First-principles data

Formula & Case & Method & Remark & Result \\
\hline
low-density non-crystalline InGaZnO$_4$ (mass density 5.24 g/cm³) & In atom (bonded to 5 O at 2.07 to 2.36 Å), sample 5, generated by quenching, no defect introduced & HSE06 on r²SCAN geometries & such values missed their lab check, which had only other elements; a learned potential made the glass & C_Q(¹¹⁵In) -164 MHz \\
amorphous In-Ga-Zn oxide (In:Ga:Zn = 1:3:2) & In atom (bonded to 5 O; to 6 O without the defect; 2.22 Å from the defect) at an O vacancy (charge +2; the missing O was bonded to 2 In and 1 Zn; nearest metals In at 2.2 Å, In at 2.5 Å, Zn at 2.7 Å, Ga at 3.4 Å and Ga at 3.5 Å) & r²SCAN & such values missed their lab check, which had only other elements; a learned potential made the glass; includes a lasting rearrangement of the glass & C_Q(¹¹⁵In) 204 MHz; quadrupolar asymmetry parameter η$_Q$ 0.84 \\
amorphous In-Ga-Zn oxide (In:Ga:Zn = 3:1:1) & In atom (bonded to 6 O at 2.08 to 2.53 Å), defect-free, quenched sample 4 & LAK on r²SCAN geometries & such values missed their lab check, which had only other elements; a learned potential made the glass & C_Q(¹¹⁵In) -268 MHz \\
amorphous In-Ga-Zn oxide (In:Ga:Zn = 10:1:1) & In atom (bonded to 6 O at 2.10 to 2.28 Å), defect-free, quenched sample 2 & r²SCAN & such values missed their lab check, which had only other elements; a learned potential made the glass & C_Q(¹¹⁵In) 79 MHz; quadrupolar asymmetry parameter η$_Q$ 0.60 \\
amorphous In-Ga-Zn oxide (In:Ga:Zn = 2:3:1) & In atom (bonded to 6 O at 2.07 to 2.29 Å), defect-free, quenched sample 1 & HSE06 on r²SCAN geometries & such values missed their lab check, which had only other elements; a learned potential made the glass & C_Q(¹¹⁵In) 102 MHz \\
amorphous indium-zinc oxide (1:2 In:Zn) & In atom (bonded to 5 O; 3.78 Å from the defect) at interstitial H (charge -1; as H on metal; nearest metals Zn at 1.7 Å, Zn at 1.8 Å, In at 2.1 Å, Zn at 3.1 Å and Zn at 3.7 Å) & r²SCAN & such values missed their lab check, which had only other elements; a learned potential made the glass; usually not the lowest form at this charge & C_Q(¹¹⁵In) -108 MHz; quadrupolar asymmetry parameter η$_Q$ 0.53 \\
amorphous InGaZnO_x (In/Ga/Zn molar ratio 3/1/2) & In atom (neighbours O at 2.11, 2.13, 2.30, 2.32 and 2.33 Å; H at 1.82 Å; nearest metal Zn at 3.03 Å; 1.82 Å from the defect) at an O vacancy holding two H (charge 0; as two H on metals; the missing O was bonded to 4 In; nearest metals In at 1.9 Å, In at 2.2 Å, In at 2.4 Å, In at 2.4 Å and Ga at 3.4 Å) & HSE06 on r²SCAN geometries & such values missed their lab check, which had only other elements; a learned potential made the glass; the sign means little, as η is near 1 & C_Q(¹¹⁵In) 295 MHz; quadrupolar asymmetry parameter η$_Q$ 0.90 \\
amorphous indium-gallium oxide (2:1 In:Ga) & In atom (bonded to 5 O and 1 H; to 6 O without the defect; 1.96 Å from the defect) at an O vacancy holding two H (charge 0; as two H on metals; the missing O was bonded to 3 In and 1 Ga; nearest metals Ga at 1.9 Å, In at 2.2 Å, In at 2.3 Å, In at 2.5 Å and In at 3.4 Å) & r²SCAN & such values missed their lab check, which had only other elements; a learned potential made the glass & C_Q(¹¹⁵In) -216 MHz; quadrupolar asymmetry parameter η$_Q$ 0.63 \\
In$_2$O$_3$ with an amorphous structure & In atom (bonded to 5 O; to 6 O without the defect; 2.40 Å from the defect) at an O vacancy holding two H (charge +2; as one H on metal and a hydroxyl; the missing O was bonded to 4 In; nearest metals In at 2.0 Å, In at 2.3 Å, In at 2.4 Å, In at 3.0 Å and In at 3.7 Å) & HSE06 on r²SCAN geometries & such values missed their lab check, which had only other elements; a learned potential made the glass & C_Q(¹¹⁵In) 198 MHz \\
amorphous indium-zinc oxide (5:1 In:Zn) & In atom (bonded to 5 O; 2.93 Å from the defect) at interstitial H (charge -1; as H on metal; nearest metals In at 1.9 Å, In at 2.0 Å, In at 2.7 Å, In at 2.9 Å and In at 3.4 Å) & HSE06 on r²SCAN geometries & such values missed their lab check, which had only other elements; a learned potential made the glass; usually not the lowest form at this charge; includes a lasting rearrangement of the glass & C_Q(¹¹⁵In) 215 MHz \\
amorphous InGaZnO_x (In/Ga/Zn molar ratio 4/1/1) & In atom (bonded to 5 O and 1 H; to 6 O without the defect; 2.14 Å from the defect) at an O vacancy holding one H (charge +1; as H on metal; the missing O was bonded to 3 In and 1 Ga; nearest metals In at 2.2 Å, In at 2.2 Å, In at 2.3 Å, Ga at 2.4 Å and In at 3.1 Å) & LAK on r²SCAN geometries & such values missed their lab check, which had only other elements; a learned potential made the glass & C_Q(¹¹⁵In) -134 MHz \\
amorphous InGaZnO_x (In/Ga/Zn molar ratio 5/1/6) & In atom (bonded to 5 O and 1 H; to 6 O without the defect; 2.08 Å from the defect) at an O vacancy holding one H (charge -1; as H on metal; the missing O was bonded to 3 In; nearest metals In at 1.9 Å, In at 2.2 Å, In at 2.4 Å, In at 2.5 Å and Ga at 3.6 Å) & LAK on r²SCAN geometries & such values missed their lab check, which had only other elements; a learned potential made the glass; it may ionize in a larger cell; metals trap two of the electrons, and in HSE06 such forms are almost never as stable as charge +1; includes a lasting rearrangement of the glass & C_Q(¹¹⁵In) 241 MHz \\
amorphous In-Ga-Zn oxide (In:Ga:Zn = 1:1:2) & In atom (bonded to 5 O; 3.43 Å from the defect) at interstitial H (charge -1; as a hydroxyl; nearest metals Zn at 2.5 Å, Zn at 2.6 Å, Ga at 2.9 Å, In at 3.4 Å and Ga at 3.5 Å) & r²SCAN & such values missed their lab check, which had only other elements; a learned potential made the glass; metals trap two of the electrons, and in HSE06 such forms are almost never as stable as charge +1 & C_Q(¹¹⁵In) -149 MHz; quadrupolar asymmetry parameter η$_Q$ 0.12 \\
amorphous InGaZnO_x (In/Ga/Zn molar ratio 5/1/3) & In atom (bonded to 6 O; 3.82 Å from the defect) at an O vacancy holding one H (charge +1; as H on metal; the missing O was bonded to 3 In and 1 Zn; nearest metals In at 1.9 Å, In at 2.5 Å, In at 2.5 Å, Zn at 2.6 Å and In at 3.3 Å) & HSE06 on r²SCAN geometries & such values missed their lab check, which had only other elements; a learned potential made the glass; includes a lasting rearrangement of the glass & C_Q(¹¹⁵In) 110 MHz \\
amorphous indium-zinc oxide (2:1 In:Zn) & In atom (bonded to 5 O at 2.01 to 2.26 Å), sample 2, generated by quenching, no defect introduced & r²SCAN with semicore states & such values missed their lab check, which had only other elements; a learned potential made the glass; the sign means little, as η is near 1 & C_Q(¹¹⁵In) 297 MHz \\
amorphous InGaZnO_x (In/Ga/Zn molar ratio 2/1/2) & In atom (bonded to 5 O and 1 H; to 6 O without the defect; 1.88 Å from the defect) at an O vacancy holding two H (charge 0; as two H on metals; the missing O was bonded to 3 In and 1 Ga; nearest metals Ga at 1.9 Å, In at 2.3 Å, In at 2.6 Å, In at 2.6 Å and Ga at 3.3 Å) & r²SCAN & such values missed their lab check, which had only other elements; a learned potential made the glass & C_Q(¹¹⁵In) -224 MHz; quadrupolar asymmetry parameter η$_Q$ 0.58 \\
amorphous InGaZnO_x (In/Ga/Zn molar ratio 4/2/3) & In atom (bonded to 4 O; to 5 O without the defect; 2.47 Å from the defect) at an O vacancy (charge +2; the missing O was bonded to 2 In and 2 Zn; nearest metals In at 2.2 Å, Zn at 2.3 Å, Zn at 2.4 Å, In at 2.5 Å and In at 3.4 Å) & r²SCAN & such values missed their lab check, which had only other elements; a learned potential made the glass & C_Q(¹¹⁵In) -204 MHz; quadrupolar asymmetry parameter η$_Q$ 0.77 \\
amorphous InGaZnO_x (In/Ga/Zn molar ratio 2/1/1) & In atom (bonded to 5 O; to 6 O without the defect; 2.29 Å from the defect) at an O vacancy (charge +2; the missing O was bonded to 2 In and 2 Zn; nearest metals Zn at 1.8 Å, Zn at 2.1 Å, In at 2.3 Å, In at 2.7 Å and Ga at 3.3 Å) & LAK on r²SCAN geometries & such values missed their lab check, which had only other elements; a learned potential made the glass; includes a lasting rearrangement of the glass & C_Q(¹¹⁵In) 195 MHz \\
amorphous InGaZnO_x (In/Ga/Zn molar ratio 1/4/1) & In atom (bonded to 6 O; 3.72 Å from the defect) at interstitial H (charge +1; as a hydroxyl; nearest metals Ga at 2.5 Å, Ga at 2.5 Å, Ga at 2.7 Å, Ga at 2.7 Å and Ga at 2.8 Å) & r²SCAN & such values missed their lab check, which had only other elements; a learned potential made the glass & C_Q(¹¹⁵In) -246 MHz; quadrupolar asymmetry parameter η$_Q$ 0.85 \\
amorphous InGaZnO_x (In/Ga/Zn molar ratio 3/2/1) & In atom (bonded to 5 O at 2.07 to 2.19 Å), sample 1, generated by quenching, no defect introduced & r²SCAN & such values missed their lab check, which had only other elements; a learned potential made the glass & C_Q(¹¹⁵In) 194 MHz; quadrupolar asymmetry parameter η$_Q$ 0.58 \\
amorphous indium-gallium oxide (3:1 In:Ga) & In atom (neighbours O at 2.03, 2.08, 2.11, 2.12 and 2.31 Å; nearest metal In at 3.19 Å; 2.42 Å from the defect) at an O vacancy (charge +2; the missing O was bonded to 4 In; nearest metals In at 2.4 Å, In at 2.5 Å, In at 2.6 Å, In at 3.1 Å and In at 3.2 Å) & r²SCAN & such values missed their lab check, which had only other elements; a learned potential made the glass; includes a lasting rearrangement of the glass & C_Q(¹¹⁵In) 230 MHz; quadrupolar asymmetry parameter η$_Q$ 0.10 \\
amorphous In-Ga-Zn oxide (In:Ga:Zn = 2:1:3) & In atom (bonded to 6 O at 2.09 to 2.39 Å), defect-free, quenched sample 1 & HSE06 on r²SCAN geometries & such values missed their lab check, which had only other elements; a learned potential made the glass & C_Q(¹¹⁵In) 116 MHz \\
amorphous indium-gallium oxide (1:1 In:Ga) & In atom (bonded to 6 O; 2.85 Å from the defect) at interstitial H (charge +1; as a hydroxyl; nearest metals In at 2.7 Å, Ga at 2.7 Å, In at 2.7 Å, Ga at 2.8 Å and In at 2.9 Å) & r²SCAN & such values missed their lab check, which had only other elements; a learned potential made the glass; includes a lasting rearrangement of the glass & C_Q(¹¹⁵In) 198 MHz; quadrupolar asymmetry parameter η$_Q$ 0.75 \\
amorphous In-Zn oxide (In:Zn = 1:3) & In atom (with a share of the trapped electrons; neighbours O at 2.20, 2.25, 2.26, 2.27 and 2.38 Å; nearest metal Zn at 2.72 Å; 2.13 Å from the defect) at an O vacancy holding one H (charge -1; as H on metal; the missing O was bonded to 1 In and 3 Zn; nearest metals Zn at 1.5 Å, Zn at 2.0 Å, Zn at 2.1 Å, In at 2.1 Å and In at 3.5 Å) & HSE06 on r²SCAN geometries & such values missed their lab check, which had only other elements; a learned potential made the glass; it may ionize in a larger cell; metals trap two of the electrons, and in HSE06 such forms are almost never as stable as charge +1; the sign means little, as η is near 1 & C_Q(¹¹⁵In) 176 MHz; quadrupolar asymmetry parameter η$_Q$ 0.94 \\
amorphous indium-zinc oxide (1:1 In:Zn) & In atom (bonded to 6 O; to 5 O without the defect; 2.91 Å from the defect) at an O vacancy (charge +2; the missing O was bonded to 2 In and 1 Zn; nearest metals In at 2.1 Å, Zn at 2.2 Å, In at 2.3 Å, Zn at 2.9 Å and In at 2.9 Å) & r²SCAN & such values missed their lab check, which had only other elements; a learned potential made the glass & C_Q(¹¹⁵In) -202 MHz; quadrupolar asymmetry parameter η$_Q$ 0.30 \\
amorphous InGaZnO_x (In/Ga/Zn molar ratio 1/1/4) & In atom (bonded to 5 O at 2.09 to 2.19 Å), sample 4, generated by quenching, no defect introduced & r²SCAN with semicore states & such values missed their lab check, which had only other elements; a learned potential made the glass & C_Q(¹¹⁵In) 340 MHz \\